{"formula": "MgTi2O5(001) on top of SiC(110) [F-43m]", "xc": "r2SCAN+rVV10", "work of separation (WoS) [J m⁻²]": 1.77, "minimum interfacial distance [Å]": 1.46, "interface dipole Δ [eV]": -0.50}
{"formula": "TaC(100) on top of HoRh(110)", "xc": "r2SCAN+rVV10", "work of separation (WoS) [J m⁻²]": 2.38, "minimum interfacial distance [Å]": 2.08, "contact potential difference Φ(film) − Φ(substrate) [eV]": -0.09}
{"formula": "P-421m BaSe3(100) on R-3m SrNiF6(10-10)", "xc": "r2SCAN+rVV10", "work of separation (WoS) [J m⁻²]": 0.88, "minimum interfacial distance [Å]": 1.85, "interface dipole Δ [eV]": -2.11}
{"formula": "PbSe(100) on top of RuTe2(100)", "xc": "r2SCAN+rVV10", "work of separation (WoS) [J m⁻²]": 0.85, "minimum interfacial distance [Å]": 2.61, "interface dipole Δ [eV]": -0.84}
{"formula": "ZnTiO3(0001) on top of Bi2GeTe4(0001)", "xc": "r2SCAN+rVV10", "work of separation (WoS) [J m⁻²]": 0.44, "minimum interfacial distance [Å]": 2.92, "interface dipole Δ [eV]": 0.65}
{"formula": "Cmcm YGe(010) on Pm-3m TbZn(111)", "xc": "r2SCAN+rVV10", "work of separation (WoS) [J m⁻²]": 2.36, "minimum interfacial distance [Å]": 2.51, "contact potential difference Φ(film) − Φ(substrate) [eV]": 0.66}
{"formula": "hexagonal NbN(10-11) on top of hexagonal MoS2(0001)", "xc": "r2SCAN+rVV10", "remark": "this method failed a lab check: work of separation", "work of separation (WoS) [J m⁻²]": 1.78}
{"formula": "ZnO(10-10) on top of rhombohedral Al2O3(01-12)", "xc": "r2SCAN+rVV10", "interfacial separation energy per unit area [J m⁻²]": 1.39, "minimum distance across the interface [Å]": 1.86, "interface dipole Δ [eV]": 0.36}